First-principles data

[r2SCAN+rVV10] 180° wall between polar domains on the (11-20) plane of wurtzite ZnO, a-plane (armchair) inversion domain boundary, -4% basal-plane biaxial strain: average length of the bonds formed by Zn within a ferroelectric domain = 1.943 Å, mean bond distance around Zn atoms at the domain wall = 1.937 Å, mean bond length lav of Zn at the top of the barrier to domain-wall motion = 1.933 Å